Simulation summary

ordered Mg0.5Hg0.25Zn0.25S (#160) (R3m order with 10% unlike pairs) was studied in DFT (PBEsol), where its relative energy vs. the R3m ordering with 20% heteroatomic pairs equals 0.266 meV per atom.
ordered Cd0.4Hg0.2Zn0.4Te (#160) (R3m order with 10% unlike pairs) was studied in HSE06 hybrid DFT (remark: doubtful: it includes the strain energy of another functional's geometry), where its relative energy vs. the R3m ordering with 20% heteroatomic pairs equals 0.197 meV per atom.
Ge4SSeTe2 (R3m) (R3m order with 10% unlike pairs) was studied in r2SCAN meta-GGA, where its relative energy vs. the R3m ordering with 20% heteroatomic pairs equals 1.104 meV per atom.
ordered PbS0.25Se0.5Te0.25 (#160) (R3m order with 30% unlike pairs) was studied in DFT-LDA (remark: doubtful: it includes the strain energy of another functional's geometry), where its relative energy vs. the R3m ordering with 20% heteroatomic pairs equals 0.226 meV per atom.